r²SCAN+rVV10 predicts that a free-standing 2D crystal of zirconium disulfide (uniaxial Δa/a_0 = +4%, with a the shortest lattice vector) has an ionization potential (IP) of 6.8 eV. MS2 gives a free-standing 2D crystal of Li4OI2 an ionization potential (IP) of 6.1 eV. RPBE predicts that a sheet of Bi2BrICl4 (+1.5% biaxial strain in its plane) (remark: doubtful) has an ionization potential (IP) of 7.3 eV. DFT (PBE) predicts that a free-standing 2D crystal of phosphorus has an ionization potential (IP) of 5.0 eV. SCAN gives a free-standing 2D crystal of gallium selenide an ionization potential (IP) of 6.0 eV. PBE0@PBE gives a sheet of MoSSe (remark: doubtful) an ionization potential (IP) of 5.8 eV. r²SCAN+SOC gives a free-standing 2D crystal of hafnium diselenide (both in-plane lattice constants changed by +1%) an ionization potential (IP) of 6.6 eV. DFT (PBE) predicts that a free-standing 2D crystal of tungsten ditelluride has an ionization potential (IP) of 4.6 eV. DFT (PBEsol) predicts that a free-standing 2D crystal of InScSTe2 (remark: doubtful) has an ionization potential (IP) of 4.9 eV. PBE+D3(BJ) predicts that a free-standing 2D crystal of InAl2GaSe6 (both in-plane lattice constants changed by +3.6%) (remark: doubtful) has an ionization potential (IP) of 6.1 eV. DFT (PBEsol) gives a free-standing 2D crystal of molybdenum diselenide (both in-plane lattice constants changed by +3%) an ionization potential (IP) of 5.5 eV. AM05 predicts that a free-standing 2D crystal of GaSbBr6 (both in-plane lattice constants changed by +1.5%) has an ionization potential (IP) of 6.5 eV.